HSE06 on r2SCAN+rVV10 geometries gives the antipolar Pbca phase of Hf$_{0.5}$Zr$_{0.5}$O$_2$ with 12.5% Ce substitution on the cation sublattice (clamped to the polar phase's (001) plane at 0% biaxial strain, in its own lowest orientation, one quasi-random Hf14Zr14Ce4O64 cell) (remark: not checked against measurements) a calculated E$_{gap}$ (counting any defect levels) of 3.99 eV.

ωB97M-V with measured sublimation enthalpies gives the reaction Mo(acac)3(g) + 3 BH3(g) → Mo(s) + 3 BH2OC(CH3)(CHC(CH3)(O))(g) + 3/2 H2(g) (acac: acetylacetonate) (remark: this method missed its lab check) a ΔH$_{rxn}$(298 K) of -5.00 eV.

r²SCAN predicts that a Ga$_{Si}$-Ga$_{Si}$ pair in Si (net spin 1 μB at charge -1 and 0 μB at charge -2) (remark: the pair isn't bound at some charges) has a generalised configuration coordinate offset ΔQ between the -1 and -2 charge states of 1.51 amu^½ Å and a ΔR$_{max}$ between charge states -1 and -2 of 0.09 angstrom.

r2SCAN with a full core hole predicts that an O atom (neighbours Ga at 1.83 Å (which has 4 O), Ga at 1.88 Å (4 O), Ga at 1.92 Å (5 O); 2.4 Å from the defect) at an O vacancy (charge 0; the missing O was bonded to 2 In and 2 Ga; nearest metals In at 1.9 Å, Ga at 2.2 Å, In at 2.3 Å, Ga at 2.4 Å and In at 2.9 Å) in amorphous In-Ga-Zn-O (In:Ga:Zn = 3:2:1) (1 eV broadening, energy scale calibrated to ZnO's measured peak) (remark: not checked against measurements; a learned potential made the glass) has a cross section at the 1st of 3 maxima in the O K-edge NEXAFS spectrum of 1.03 Mb, a maximum cross-section σ$_{max}$ of O K-edge absorption peak 2 of 3 of 1.18 Mb and an O K-edge absorption cross section at the 3rd of 3 peaks of 0.51 Mb.